compound, space group, system, functional, remark, result
wurtzite BP, -, -, r2SCAN + SOC, -, ratio of electrical conductivity to relaxation time at 600 K without doping 5e-05 ×10¹⁸ per Ω m s; ratio of electrical conductivity to relaxation time at 900 K without doping 0.0049 ×10¹⁸ per Ω m s
monoclinic Pr3AsS5Cl2, #9, at 300 K, r²SCAN, -, third- to second-order force ratio F3/F2 in percent at classical thermal displacements 18; percentage share of four-phonon interactions in the scattering of heat-conducting phonons 13; coherence contribution to lattice thermal conductivity in percent 19
orthorhombic Mg3MoN4, #31, -, r²SCAN, signs depend on the cell's orientation, piezoelectric coefficient e15 0.17 C/m2; piezoelectric coefficient e24 0.27 C/m2; piezoelectric coefficient e31 0.51 C/m2; piezoelectric coefficient e32 0.44 C/m2; piezoelectric coefficient e33 -1.34 C/m2
trigonal BaMg5Sb4, #164, at 300 K, r2SCAN+rVV10, -, median mean free path of heat-carrying phonons 7.2 nm; median heat-carrier speed 1.8 km/s; median phonon lifetime (heat-carrying modes) 4.4 ps
hexagonal Ho6RhBi2, #189, -, r2SCAN+rVV10, -, average Ho vibrational frequency ωav 89 cm⁻¹; average Rh vibrational frequency ωav 87 cm⁻¹; average Bi vibrational frequency ωav 84 cm⁻¹
orthorhombic SiO2, #72, holes, r2SCAN + SOC, -, "Seebeck coefficient (1e+18 cm⁻³ doping, 900 K) 859 uV/K; Seebeck coefficient (1e+19 cm⁻³ doping, 900 K) 661 uV/K; Seebeck coefficient (1e+20 cm⁻³ doping, 900 K) 462 uV/K; Seebeck coefficient (1e+21 cm⁻³ doping, 900 K) 263 uV/K"
La2GeMoO8, I-4, -, r²SCAN, -, theoretical minimum vertical gap between the valence and conduction bands 2.98 eV
LaCo2Ge2, I4/mmm, -, r²SCAN, -, average La vibrational frequency ωav 107 cm⁻¹; average Co vibrational frequency ωav 190 cm⁻¹; average Ge vibrational frequency ωav 179 cm⁻¹
monoclinic C4H7NO4, #4, -, r2SCAN+rVV10, -, average self-force constant of C 849 N/m; average self-force constant of H 230 N/m; average self-force constant of O 448 N/m; average self-force constant of N 952 N/m
Sn2Nb2O7, C2/m, -, r²SCAN, -, hole Fröhlich parameter αh 2.58; stabilisation energy of the hole polaron 135 meV; polaron mass for holes 1.5 mₑ; ⟨ħω_LO⟩ 51 meV
SrLaO2(O2), Cm, -, r²SCAN, -, average self-force constant of Sr 121 N/m; average self-force constant of La 195 N/m; average self-force constant of O 175 N/m
orthorhombic Li3NbO4, #31, conduction electrons, HSE06 + SOC, "The electrons are so heavy that they may hop rather than move in bands, which the calculation assumes", maximum power factor per unit relaxation time (PF/τ) at 300 K 10 ×10¹⁰ W/(m K² s); maximum power factor per unit relaxation time (PF/τ) at 600 K 15 ×10¹⁰ W/(m K² s); maximum power factor per unit relaxation time (PF/τ) at 900 K 14 ×10¹⁰ W/(m K² s)